At the PBEsol level, Mg6In2N (Fm-3m) shows an electron-phonon resistivity at 300 K of 14 μΩ cm.